Formula; Space group; Case; Functional; Remark; Formation energy [eV]
W3TaSe7Te; P3m1; V_Se (q = 0) (site 6 of 7), 48-atom simulation cell, with respect to the elemental phases; DFT-HSE06; doubtful: it includes the strain energy of another functional's geometry; 3.50
Al2In5N2P5; Imm2; In_Al (q = 0) (next to 4 P), 28-atom simulation cell, with respect to the elemental phases; N12; doubtful: it includes the strain energy of another functional's geometry; 0.65
Mo5V3N8; P-3m1; v_Mo (q = 0) (site 2 of 3), 32-atom simulation cell, with respect to the elemental phases; DFT-PBEsol; -; 1.40
Nb5Ge2Sb; I4/mcm; Sb_Nb (q = 0) (11-fold site), 32-atom simulation cell, with respect to the elemental phases; DFT-r2SCAN; -; 2.62
Zn3S2Se; I-4m2; S_Se (q = 0), 30-atom simulation cell, with respect to the elemental phases; GAM; -; -0.29
Ga3In2AsSb4; Imm2; In_Sb (q = 0) (site 3 of 4), 30-atom simulation cell, with respect to the elemental phases; PET-OMat-S (machine-learned potential); -; 1.18
SnGaAg4; C2/m; Ag_i (q = 0), 24-atom simulation cell, with respect to the elemental phases; DFT-HSE06; doubtful: it includes the strain energy of another functional's geometry; 0.95
Pb7S2Se2Te3; C2/m; V_Pb (q = 0) (site 1 of 4), 42-atom simulation cell, with respect to the elemental phases; vdW-DF-cx; doubtful: it includes the strain energy of another functional's geometry; 2.43
AuMgKSe2; P2/c; O_i (q = 0), 30-atom simulation cell, with respect to the elemental phases; DFT-HSE06; doubtful: it includes the strain energy of another functional's geometry; -0.86
Hf2Ge; P-62m; H_i (q = 0), Ge-rich case, periodic cell with 27 atoms; r²SCAN+SOC; doubtful: it includes the strain energy of another functional's geometry; -0.56
Ni5PtGeSi5; Pm; V_Ni (q = 0) (site 3 of 5), 24-atom simulation cell, with respect to the elemental phases; DFT-r2SCAN; -; 1.61
MgZrPtPd; F-43m; neutral Pd-on-Pt antisite, 32-atom cell, from the pure elements; DFT-HSE06; doubtful: it includes the strain energy of another functional's geometry; 0.67
GaIn6N7; Imm2; O_i (q = 0), 28-atom simulation cell, with respect to the elemental phases; PBEsol+D3(BJ); doubtful: it includes the strain energy of another functional's geometry; 0.23
MoBa2O4; I4/mmm; B_i (q = 0), 35-atom simulation cell, with respect to the elemental phases; BLYP; doubtful: it includes the strain energy of another functional's geometry; 7.16
NaNpCO5; Pmn21; neutral O vacancy (site 4 of 4), 32-atom cell, from the pure elements; MS1; doubtful: it includes the strain energy of another functional's geometry; 4.54
RbLiBr2; Immm; neutral Li vacancy, 40-atom cell, from the pure elements; r²SCAN+D4; -; 4.43
Ti3CN2; P4/nmm; V_C (q = 0), 48-atom simulation cell, with respect to the elemental phases; DFT-PBEsol; -; 0.94
Co6SrS8; R-3; V_S (q = 0) (4-fold site), 30-atom simulation cell, with respect to the elemental phases; r²SCAN-L; doubtful: it includes the strain energy of another functional's geometry; 2.40
NiCo3Si2; Pmn2_1; V_Si (q = 0) (next to 8 Co and 2 Ni), 24-atom simulation cell, with respect to the elemental phases; DFT-PBEsol; -; 3.59
Al3Rh2Hf3; P-62m; Rh_Hf (q = 0), 24-atom simulation cell, with respect to the elemental phases; DFT-HSE06; doubtful: it includes the strain energy of another functional's geometry; 0.58
Mg6LaCu2; P4/mmm; neutral Mg-on-La antisite, 72-atom cell, from the pure elements; SOGGA11; doubtful: it includes the strain energy of another functional's geometry; 0.85
AuCuF5; C2/c; V_F (q = 0) (next to 1 Au), 28-atom simulation cell, with respect to the elemental phases; DFT-r2SCAN; doubtful: it includes the strain energy of another functional's geometry; 2.29
Mo10Si5P; C2; V_Si (q = 0) (next to 10 Mo), 32-atom simulation cell, with respect to the elemental phases; DFT-r2SCAN; -; 2.85
VMoSe4; Pmma; v_Mo (q = 0), 24-atom simulation cell, with respect to the elemental phases; r²SCAN+rVV10; doubtful: it includes the strain energy of another functional's geometry; 3.95